At the r2SCAN meta-GGA level, recoil-free γ-ray resonance absorption by iridium-193 in IrLa4Ge (space group P21/m) shows a chemical isomer shift of Ir relative to iridium metal of 2.89 mm/s.
At the r2SCAN meta-GGA level, recoil-free γ-ray resonance absorption by iridium-193 in Ir2RuW (space group Cmcm) shows a chemical isomer shift of Ir relative to iridium metal of 0.79 mm/s.
According to r2SCAN meta-GGA, recoil-free γ-ray resonance absorption by iridium-193 in IrPdAg2F8 (space group P-1) has a chemical isomer shift of Ir relative to iridium metal of -1.89 mm/s.
At the r2SCAN meta-GGA level, recoil-free γ-ray resonance absorption by iridium-193 in Au3IrLa2Ge4 (space group P4mm) shows a chemical isomer shift of Ir relative to iridium metal of 0.21 mm/s.